Simulation summary

Calculations on C24H30Dy2O18P6 (space group P-1) with r2SCAN+rVV10 yield an electron density of states mass of 4.2 m_e, an effective density of conduction states at 300 K of 2.1e+20 per cm³, a distance to the next conduction band of 0.05 eV, a hole mass of 5.5 m_e, a hole density of states mass of 5.1 m_e and an effective density of valence states at 300 K of 2.9e+20 per cm³. Calculations on monoclinic RuHgAg<sub>2</sub>F<sub>8</sub> (space group #10) with r2SCAN yield a hole mass (along b) of 13 m_e, a hole mass (along [101]) of 24 m_e and a hole mass (at 5° from [10−1]) of 34 m_e. Calculations on monoclinic SnIn<sub>8</sub>Mg<sub>2</sub> (space group #12) with r2SCAN yield an electrons per atom (filled shells, In 5s) of 1.3, a band centre from the Fermi level (filled shells, In 5s) of -4.94 eV, an electrons per atom (filled shells, In 5p) of 2.0, a band centre from the Fermi level (filled shells, In 5p) of -3.28 eV, an electrons per atom (filled shells, Sn 5s) of 1.4 and a band centre from the Fermi level (filled shells, Sn 5s) of -6.91 eV. With r2SCAN+rVV10, we obtain for C9H11IO3 (space group P-1) an electrons per atom (filled shells, I 5p) of 5.0 and a band centre from the valence band top (filled shells, I 5p) of -1.01 eV.